## [Cu(C3H4N2)(OH)](aq), linear, singlet, ligand bound by 1 ring N, protonated at ring N; ligand, in any protonation state: imidazole
B3LYP-D4/C-PCM with 12 explicit outer waters results
⟨r(Cu–N_ring)⟩: 1.882 Å
average Cu–O(hydroxide) bond length: 1.848 Å
number of solute–outer water hydrogen bonds with the solute as donor: 2
number of hydrogen bonds accepted from outer-sphere water molecules: 2

## [Cu(C2H3N3)(H2O)5]²⁺(aq), octahedral, doublet, ligand bound by 1 ring N, protonated at ring N; ligand, in any protonation state: 1,2,3-triazole
B3LYP-D4/C-PCM with 12 explicit outer waters results
⟨r(Cu–N_ring)⟩: 2.005 Å
average Cu–OH₂ bond length: 2.183 Å
number of solute–outer water hydrogen bonds with the solute as donor: 11
number of hydrogen bonds accepted from outer-sphere water molecules: 5

## [Cu(C3H3N2)2]⁻ in aqueous solution, linear, singlet, ligand bound by 2 ring N; ligand, in any protonation state: pyrazole
B3LYP-D4/C-PCM with 12 explicit outer waters results
⟨r(Cu–N_ring)⟩: 1.881 Å
number of solute–outer water hydrogen bonds with the solute as donor: 0.00
number of hydrogen bonds accepted from outer-sphere water molecules: 6

## [Cu(CHN4)(H2O)4]⁺(aq), square pyramidal, doublet, ligand bound by 1 ring N; ligand, in any protonation state: tetrazolate
B3LYP-D4/C-PCM with 12 explicit outer waters results
⟨r(Cu–N_ring)⟩: 2.007 Å
average Cu–OH₂ bond length: 2.080 Å
number of solute–outer water hydrogen bonds with the solute as donor: 7
number of hydrogen bonds accepted from outer-sphere water molecules: 4

## [Cu(C2H3N3)2(H2O)3]²⁺(aq), square pyramidal, doublet, ligand bound by 2 ring N, protonated at ring N ×2; ligand, in any protonation state: 1,2,4-triazole
B3LYP-D4/C-PCM with 12 explicit outer waters results
⟨r(Cu–N_ring)⟩: 1.987 Å
average Cu–OH₂ bond length: 2.126 Å
number of solute–outer water hydrogen bonds with the solute as donor: 7
number of hydrogen bonds accepted from outer-sphere water molecules: 3

## [Cu(C5H5N)(H2O)2]⁺(aq), T-shaped, singlet, ligand bound by 1 ring N; ligand, in any protonation state: pyridine
B3LYP-D4/C-PCM with 12 explicit outer waters results
⟨r(Cu–N_ring)⟩: 1.924 Å
average Cu–OH₂ bond length: 2.137 Å
number of solute–outer water hydrogen bonds with the solute as donor: 4
number of hydrogen bonds accepted from outer-sphere water molecules: 2